Within mTASK, Al3PAs2 [I-4m2, no. 119] (+1.6% isotropic strain within the (110) plane) is found to have a theoretical min. direct gap of 3.089 eV. Within HSE06+D3(BJ), TiPt2S2Se4 [Cm] (on the lattice of ZrPt2S2Se4) is found to have a theoretical bandgap of 1.1 eV.